First-principles data

[the study of a defect (r2SCAN+rVV10, against HSE06's band edges)] AgBeGaTe₃ (Cc, No. 9), Hᵢ defect: defect formation energy at mid-gap under the most favorable growth conditions = 1.75 eV
[r2SCAN+rVV10] InMo₃S₃ (P6₃/m, No. 176): ΔEf = -0.60 eV atom⁻¹
[a learned potential, on a structure that the potential relaxed and DFT didn't] CaV2P2N (P4/mmm): MLIP-relaxed volume (no DFT relaxation) = 13.76 Å^3/atom, E_f (MLIP energy and geometry, not DFT-relaxed) = -1.000 eV atom⁻¹, ML-potential decomposition energy (negative if stable, structure relaxed by the potential and not by DFT) = 88 meV per atom
[PBEsol] CaIrSi (Pnma, No. 62), elements: Ir and Si: formation energy E_f of the most favorable Ir–Si swap defect = 2.57 eV
[r2SCAN] Cu₃Ir₈Li₄Sb₄Sc₃Sn₆Zr₇ (Pm, No. 6): calculated Eg = 0.71 eV
[r2SCAN] Tc2P (Pnma), (013) surface: specific surface energy = 2.12 J/m2
[HSE06] AuLa₃O₄ (P4/mmm, No. 123): calculated Eg = 1.56 eV
[r2SCAN] As₇PtTe₁₄Ti₁₄ (R3̄, No. 148): V/N = 22.8 Å^3/atom